DFT results

unsupported 6-cation-layer (001) slab cleaved from ferroelectric o-ZrO₂ (Pca21), polarization along c, 1×2 surface cell, positive and negative polar surfaces bearing 2 OH⁻ and 2 H⁺ respectively, Al-doped (2 on Zr sites, with 1 O vacancy, per 53 Å² cell), dopants in the surface cation layer on the negative side by r²SCAN on r²SCAN+rVV10 geometries (remark: the same calculation in r2SCAN+rVV10 missed its lab check; includes a lasting rearrangement of the host; the doped film is only metastable with the dopants in the middle) → E_seg (referenced to the film center, negative if favorable) -0.911 eV per Al
a free-standing (001) film of 6 cation layers cut from monoclinic (P21/c) HfO2, 2×1 cell, bare, doped with 1 Al for Hf and 1 interstitial H per 53 Å² cell, dopants in the second cation layer by LDA on r²SCAN+rVV10 geometries (remark: the same calculation in r2SCAN+rVV10 missed its lab check) → E_seg (referenced to the film center, negative if favorable) -0.373 eV per Al